First-principles data

Formula	Case	Method	Remark	Binding energy, positive = bound, referenced to 2 separate H interstitial atoms 5.0 Å into the amorphous SiO2, at EF = EV(a-InGaZnO4) [eV]
single oxygen vacancy with 2 extra H near the amorphous SiO2/amorphous InGaZnO4 heterointerface (model 2)	1.8 angstroms inside the SiO2 (amorphous) from interface 2	HSE06	one site in one model; the passivant doesn't stay bonded at the defect; its depth differs with its charge; not checked against measurements	0.59